Calculations on orthorhombic Sn<sub>3</sub>Y (Cmcm, orthorhombic) with r2SCAN yield an imaginary dielectric function ε<sub>2</sub> (interband only) at 3 eV of 15 and an imaginary dielectric function ε<sub>2</sub> (interband only) at 5 eV of 6.9.
Calculations on rhombohedral Al<sub>3</sub>Te<sub>4</sub> (R-3m, rhombohedral) with r²SCAN+rVV10 (remark: metallic, and in good metals electrons carry most of the heat) yield a K/μ of 1.82, a longitudinal sound velocity of 3.48 km/s, a shear-wave speed c<sub>s</sub> of 1.96 km/s, an average sound velocity of 2.18 km/s, a characteristic Debye temperature Θ of 216 K and a minimal lattice thermal conductivity (k<sub>min</sub>) of 0.46 W m-1 K-1.